{"formula": "RbSnP", "sg": "P3m1, trigonal", "xc": "DFT (PBEsol)", "electron effective mass [m0]": 0.13}
{"formula": "CsKYInCl6", "sg": "R3", "xc": "DFT-LDA", "remark": "doubtful", "directionally averaged hole effective mass (harmonic mean) [m0]": 1.054}
{"formula": "Ba2Sr2P2O", "sg": "I4/mmm", "case": "+1% biaxial strain in the (001) plane", "xc": "SevenNet-0+D3(BJ) (machine-learned potential)", "strain energy [meV/atom]": 1.739, "avg. in-plane stress (+ = tension) [GPa]": 0.990}
{"formula": "Cd₄Zn₄S₇Se", "sg": "P3m1, trigonal", "xc": "PET-OMat-S+D3(BJ) (machine-learned potential)", "mean atomic volume [Å3/atom]": 23}
{"formula": "Nb2Mo2V3CrC4", "sg": "I4mm", "xc": "SevenNet-0 (machine-learned potential)", "Voigt–Reuss–Hill shear modulus [GPa]": 76.26, "E_VRH [GPa]": 207.0, "highest Γ-point phonon frequency of the simulation cell [cm^-1]": 741.0, "formation energy referenced to the P4mm phases of NbMoCr₂C₂ and NbMoV₂C₂ [meV/atom]": -0.824, "Poisson's ratio (Voigt–Reuss–Hill average)": 0.357, "vL (polycrystal) [km/s]": 6.754}
{"formula": "AgCu₅", "sg": "P4/mmm, tetragonal", "case": "-1.5% uniaxial strain parallel to [110]", "xc": "r2SCAN meta-GGA", "lowest ω_opt(Γ) (< 0 if imaginary) [cm^-1]": 75.58}
{"formula": "CdHg2Zn3Te6", "sg": "P3m1", "xc": "vdW-DF-cx", "heat of formation [eV atom⁻¹]": -0.2}
{"formula": "TiMoSi₂", "sg": "Pmm2, orthorhombic", "xc": "DFT (PBEsol)", "mean atomic volume [Å3/atom]": 14}
{"formula": "CaPtGaAl2", "sg": "I4mm", "xc": "PET-OMat-S (machine-learned potential)", "lowest ω_opt(Γ) (< 0 if imaginary) [cm^-1]": 99.66}
{"formula": "TaAlSi", "sg": "P3₂12, trigonal", "xc": "r2SCAN meta-GGA", "mean atomic volume [Å3/atom]": 15}
{"formula": "SrMg₂As₂", "sg": "I4/mmm, tetragonal", "xc": "PBEsol+D3(BJ)", "bulk elastic modulus [GPa]": 51}
{"formula": "Eu2SeTe", "sg": "Pmmn", "xc": "DFT (PBEsol)", "remark": "doubtful", "DOS within ~0.2 eV of EF [states/eV per atom]": 1.745}
{"formula": "DyIrSi₃", "sg": "I4mm, tetragonal", "xc": "r2SCAN meta-GGA", "heat of formation [eV atom⁻¹]": -0.8}
{"formula": "CoAsO₄", "sg": "C2/m, monoclinic", "xc": "rVV10", "lowest ω_opt(Γ) (< 0 if imaginary) [cm^-1]": 214.4}
{"formula": "TiTa₄Mo", "sg": "C2/m, monoclinic", "case": "-0.75% uniaxial strain parallel to [100]", "xc": "EAM (force field)", "remark": "without LO-TO splitting", "maximum zone-center phonon frequency (no LO-TO splitting) [cm^-1]": 241}
{"formula": "Lu₁₀CuAu", "sg": "I4/mmm, tetragonal", "case": "-1.2% uniaxial strain parallel to [001]", "xc": "HSE06 hybrid DFT", "DOS within ~0.4 eV of EF [states/eV per atom]": 1.012, "strain energy [meV/atom]": 0.702, "longitudinal stress in uniaxial tension (+) or compression (−) [GPa]": -0.723}